Simulation summary

We ran hybrid DFT (HSE06) on Au8InSn2 (C2/m) (remark: doubtful: it includes the strain energy of another functional's geometry) and found that its enthalpy of formation is -0.04 eV per atom.

When WSi (P4/nmm) is calculated with MACE-MPA-0 (machine-learned potential), the enthalpy of formation is -0.25 eV per atom.

When MnCoGe (P63/mmc) is calculated with DFT (LDA), the volume per atom is 11.3 Å³/atom.

We ran PBEsol+DMFT on Ni6IrPt (P4/mmm) (using the Rh6IrPt cell parameters) and found that its largest long-lived d-shell local moment in the paramagnetic state is 0.617 Bohr magnetons, its largest instantaneous d-shell magnetic moment is 1.082 Bohr magnetons and its quasiparticle mass enhancement is 2.180.

When Sc3SnP2 (P63/mmc) is calculated with DFT-PBEsol, the frequency of the lowest Γ-point optical mode (negative values denote imaginary frequencies) is 56.53 cm-1.

We ran DFT (LDA) on Ag2HfSSe2 (C2/m) (remark: doubtful: it includes the strain energy of another functional's geometry) and found that its enthalpy of formation is -0.68 eV per atom.

We ran vdW-DF2 on Ca2TeF2 (P-3m1) ((11-20) biaxial strain, ε = -1.5%) and found that its E_strained − E_unstrained is 3.154 meV/atom and its average in-plane stress (σxx + σyy)/2 (tensile > 0) is -1.417 GPa.

When VGaF3 (Pm-3m) is calculated with DFT-PBEsol, the volume per atom is 13.5 Å³/atom.

When Sr2AgMg (P21/m) is calculated with PET-OMat-S (machine-learned potential) (remark: without LO-TO splitting), the maximum zone-center phonon frequency (no LO-TO splitting) is 177 cm-1.

We ran SCAN on Pd2NiGa (P4/mmm) and found that its total magnetic moment per atom is 0.19 Bohr magnetons per atom.

When Sn3Ge5S8 (Cm) is calculated with DFT-PBEsol, the enthalpy of formation is -0.35 eV per atom.

When HgHfO3 (R-3) (under an applied pressure of 6 GPa) is calculated with HSE06@PBE, the calculated minimum vertical band gap is 3.312 eV.

When Mg7MnO8 (P4/mmm) (-0.5% uniaxial strain along [110]) is calculated with hybrid DFT (HSE06), the maximum local spin moment is 4.546 Bohr magnetons and the median energy of optical transitions is 14.55 eV.

When SrMg6Al2 (P4/mmm) is calculated with vdW-DF-cx, the volume per atom is 24.5 Å³/atom.

When Pt2Te (P63/mmc) is calculated with DFT-PBEsol, the enthalpy of formation is -0.16 eV per atom.

We ran DFT (r2SCAN) on BaCuNiF6 (C2) and found that its maximum local spin moment is 1.762 Bohr magnetons and its median energy of optical transitions is 12.91 eV.

We ran hybrid DFT (HSE06) on Mn3FeHg2Al2 (Fmmm) and found that its DOS within ~0.2 eV of EF is 0.291 states/eV per atom, its spin polarization P close to the Fermi level is -11.43 % and its maximum local spin moment is 4.285 Bohr magnetons.

We ran AM05 on MgIn2N (P63/mmc) (remark: doubtful) and found that its DOS within ~0.2 eV of EF is 0.226 states/eV per atom.

When MnFe14Al (Cmmm) is calculated with MACE-MPA-0 (machine-learned potential), the enthalpy of formation is -0.03 eV per atom.

When Sn7Ge2Si5 (R3m) is calculated with PET-OMAD-S (machine-learned potential), the enthalpy of formation is 0.12 eV per atom.

When iron distannide (Fddd) is calculated with PET-OMat-S (machine-learned potential), the bulk modulus B is 82 GPa.

When Mn2HgGa (P4/mmm) (on the lattice of Mn2ZnGa) is calculated with WC, the calculated bandgap is 0.00 eV.

We ran DFT-PBEsol on Zn3Y2O6 (R3m) (remark: doubtful) and found that its harmonic mean of the directional hole effective masses is 1.538 m0.

When Cr3As (Pm-3n) is calculated with MACE-MPA-0 (machine-learned potential), the Voigt–Reuss–Hill shear modulus is 110.1 GPa, the isotropic Young's modulus in the Voigt–Reuss–Hill (VRH) scheme is 283.5 GPa, the second-order elastic constant C11 is 373.4 GPa, the second-order elastic constant C12 is 146.3 GPa, the second-order elastic constant C44 is 107.9 GPa and the Poisson's ratio from the Hill-averaged bulk and shear moduli is 0.287.